Calculated properties

[PBEsol] Pb2GeSiP4 (I-4): volume = 22.4 A^3/atom
[LDA] Sn4C2TeSe (P-6m2): volume = 19.4 A^3/atom
[PBEsol] B2 WMo (Pm-3m), -1% biaxial strain in the (001) plane: volume = 15.3 A^3/atom
[PET-OMAD-S (machine-learned potential)] Pb2Sn2MgS5 (R3m), at 2 GPa: volume = 22.5 A^3/atom
[PBEsol] PbSi6CGe6 (Cm): volume = 20.3 A^3/atom
[MACE-MPA-0 (machine-learned potential)] PbCdSn4S6 (P2/m), at 4 GPa: volume = 23.2 A^3/atom
[HSE06] SrPdBr6 (R-3): volume = 31.2 A^3/atom
[r2SCAN+rVV10] SbNi8CuSn2 (P3m1): volume = 12.6 A^3/atom